Simulation summary

r²SCAN gives Co₅Ge (space group Amm2, no. 38) a net magnetization of 1.4 μB per atom.

r2SCAN+rVV10 gives La₂MnO₄ (space group I4/mmm, no. 139) a net magnetization of 0.0 μB per atom.

r²SCAN gives AsLaMn₂Sb (space group Cmcm, no. 63) a net magnetization of 1.7 μB per atom.

HSE06 gives AuMnNNi₂ (space group P4/mmm, no. 123) a net magnetization of 1.0 μB per atom.

HSE06 gives CrSe₄V (space group P2/m, no. 10) a net magnetization of 0.6 μB per atom.

TPSS gives KO₃Ru (space group P2₁/m, no. 11) a net magnetization of 0.2 μB per atom.

WC gives ordered Na₀.₅Li₀.₅NiO₂ (space group P1̄, no. 2) (remark: doubtful) a net magnetization of 0.2 μB per atom.

r²SCAN gives CoNiSi₂Zr (space group I4̄m2, no. 119) (-2% strain applied along the [001] axis) a net magnetization of 0.3 μB per atom.

PBEsol predicts that CuEuGe₃ (space group I4mm, no. 107) has a net magnetization of 1.4 μB per atom.

rVV10 gives Mn3MoS8 (space group R-3m) (remark: doubtful) a net magnetization of 0.6 μB per atom.

PBEsol+SOC predicts that AsFe₃Pt₃Sb₂ (space group P6̄, no. 174) (fixed Fe₃Ni₃Sb₂As cell) has a net magnetization of 0.7 μB per atom.

AM05 gives Hf₂TiV (space group F4̄3m, no. 216) a net magnetization of 0.3 μB per atom.

PBEsol+SOC predicts that CoIr₃Nb₂ (space group R3̄m, no. 166) has a net magnetization of 0.1 μB per atom.

HSEsol gives Co₄PdPt (space group P2/m, no. 10) (fixed MnCo₄Pd cell) (remark: doubtful: a control may not isolate what it is meant to, or may not be quite as described) a net magnetization of 1.5 μB per atom.

r²SCAN gives SnIrF6 (space group R-3) (on the lattice of PbIrF6) a net magnetization of 0.1 μB per atom.

PBEsol gives EuGe₄Ir₄Sr (space group Cmmm, no. 65) a net magnetization of 0.7 μB per atom.

r²SCAN gives LaO₆RuSr₂ (space group P1̄, no. 2) (remark: not the ground state) a net magnetization of 0.3 μB per atom.

MS-B86bl gives VSn2S2Se4 (space group P3m1) (on the lattice of TaSn2S2Se4) a net magnetization of 0.1 μB per atom.

WC gives Cd₂Fe₃Si (space group R3̄m, no. 166) (under biaxial strain of +2.4% in the (0001) plane) a net magnetization of 1.0 μB per atom.

TPSS gives Fe₂PdPt (space group P4/mmm, no. 123) (ε_biax = +2.4% in the (001) plane, all other strains zero) a net magnetization of 1.7 μB per atom.

rSCAN predicts that Ba₂LaO₆Ru (space group R3̄, no. 148) (remark: not the ground state) has a net magnetization of 0.3 μB per atom.

r2SCAN+D3(BJ) gives ClFGdI (space group R3m, no. 160) a net magnetization of 1.8 μB per atom.

optB86b-vdW+U gives AgErS₂ (space group R3̄m, no. 166) a net magnetization of 0.8 μB per atom.

r2SCAN+rVV10 predicts that AuCoNa₂O₄ (space group Cm, no. 8) has a net magnetization of 0.0 μB per atom.

r²SCAN gives Mn₆MoW₂ (space group Fmmm, no. 69) (remark: doubtful) a net magnetization of 1.6 μB per atom.

PBEsol predicts that GeMn₂ (space group I4/mmm, no. 139) has a net magnetization of 1.3 μB per atom.

optB88-vdW predicts that Ni2PtCo (space group P4/mmm) has a net magnetization of 0.9 μB per atom.

PBEsol predicts that FePtNi (space group I4mm) has a net magnetization of 1.2 μB per atom.

MS-B86bl predicts that AsCuMn (space group P4/nmm, no. 129) (ε_biax = -3% in the (001) plane, all other strains zero) (remark: not the ground state) has a net magnetization of 1.0 μB per atom.

r²SCAN gives Pd3FeAg2 (space group P4/mmm) a net magnetization of 0.7 μB per atom.

LDA predicts that Al₂NiS₄ (space group C2/m, no. 12) (fixed NiGa₂S₄ cell) has a net magnetization of 0.0 μB per atom.

r²SCAN predicts that CoNi₈Pd₃ (space group C2/m, no. 12) has a net magnetization of 0.8 μB per atom.